First-principles data

HSE06+SOC run on cubic NaCaIrH6 (sodium calcium iridium hydride) [F-43m], hole transport (remark: The holes are so heavy that they may hop rather than move in bands, which the calculation assumes) finished: Seebeck coefficient at 300 K and a carrier concentration of 1e+18 cm⁻³ = 855 uV/K, Seebeck coefficient at 300 K and a carrier concentration of 1e+19 cm⁻³ = 657 uV/K, Seebeck coefficient at 300 K and a carrier concentration of 1e+20 cm⁻³ = 458 uV/K, Seebeck coefficient at 300 K and a carrier concentration of 1e+21 cm⁻³ = 257 uV/K
r2SCAN with HSE06 band edges run on orthorhombic La2SiO4Se [Pbcm], N-on-O substitution, site 8e at 0.45 0.23 0.62, in the growth that favours it most finished: E_form (EF at midgap) = 0.00 eV
r2SCAN+SOC run on orthorhombic La2FeC4 (lanthanum iron carbide) [Ibam] finished: orbital magnetic moment of iron with spins along the b axis = 0.059 μB, orbital contribution to the Fe magnetic moment with spins oriented along the c axis = 0.047 μB
r2SCAN+SOC run on orthorhombic intermetallic VRh5Pt6 [Immm] finished: MAE/V = 0.15 MJ/m³, magnetocrystalline anisotropy energy = 0.16 meV per magnetic atom
DFT (r2SCAN) run on tetragonal SrRuIrP2 (strontium ruthenium iridium phosphide) [I-4m2] finished: Ru NQCC (absolute value) = 19.0 MHz, Ru NQR frequency ν_NQR (highest line) = 5.70 MHz, Vzz(Ir) = 14.9 ×10²¹ V/m², asymmetry parameter of the electric field gradient at Ir = 0.00, Ir NQCC (absolute value) = 294 MHz, Ir NQR frequency ν_NQR (highest line) = 147 MHz
DFT (r2SCAN) run on monoclinic intermetallic Ba8AuZn2 [C2/m] finished: Vzz(Au) = -9.59 ×10²¹ V/m², asymmetry parameter of the electric field gradient at Au = 0.24, Au NQCC (absolute value) = 127 MHz, Au NQR frequency ν_NQR (highest line) = 64.1 MHz, Vzz(Zn) = -1.41 ×10²¹ V/m², asymmetry parameter of the electric field gradient at Zn = 0.40
DFT (r2SCAN) run on tetragonal intermetallic Pd2AuZn5 [I4/mmm] finished: Vzz(Au) = 1.55 ×10²¹ V/m², asymmetry parameter of the electric field gradient at Au = 0.00
DD-RSH-CAM run on perovskite calcium zirconium sulfide [Pnma], native Zr interstitial (remark: further charges may be stable) finished: (3+/4+) transition level above the valence band = 1.61 eV, (3+/4+) transition level below the conduction band = 0.61 eV, (2+/3+) triple donor level above the valence band = 1.81 eV, (2+/3+) triple donor level below the conduction band = 0.41 eV, (1+/2+) double donor level above the valence band = 2.02 eV, (1+/2+) double donor level below the conduction band = 0.20 eV
r2SCAN+SOC run on monoclinic Tl2Cr2AsS6 [C2/m] finished: mL(Cr) with the spin axis along [1 0 0.14] = -0.021 μB
DFT (r2SCAN) run on monoclinic Sr2IrNbO6 (strontium iridium niobium oxide) [C2/m], 193Ir Mössbauer parameters finished: Ir quadrupole splitting = -0.10 mm/s, Vzz(Ir) = -0.64 ×10²¹ V/m², asymmetry parameter of the electric field gradient at Ir = 0.39
DFT (r2SCAN) run on orthorhombic intermetallic Co3Ir [Imm2] finished: smallest principal value of unscreened ħω_p = 4.72 eV, first (lowest) plasmon energy = 21.47 eV
DFT (r2SCAN) run on monoclinic intermetallic CaY3Ir [P21/m] finished: Vzz(Ir) = -24.1 ×10²¹ V/m², asymmetry parameter of the electric field gradient at Ir = 0.42
DFT (r2SCAN) run on Mn4Pd3Au8 [P4/mmm], 197Au Mössbauer spectrum finished: Au quadrupole splitting = 1.26 mm/s, Vzz(Au) = 11.9 ×10²¹ V/m², asymmetry parameter of the electric field gradient at Au = 0.11
DFT (r2SCAN) run on cubic intermetallic BaSrInGa [F-43m] finished: nearest-neighbour bond length d(Ba–In) = 3.56 Å, nearest-neighbour bond length d(Sr–Ga) = 3.56 Å, nearest-neighbour bond length d(Sr–In) = 3.56 Å
DFT (r2SCAN) run on monoclinic intermetallic Y4GaSn [C2/c], 119Sn Mössbauer parameters finished: asymmetry parameter of the electric field gradient at Sn = 0.17
r2SCAN with HSE06 band edges run on orthorhombic Mg2GaSbN4 [Pmn21], Fe-on-Mg substitution, in equilibrium with the phases into which the crystal would decompose finished: E_form (EF at midgap) = 0.44 eV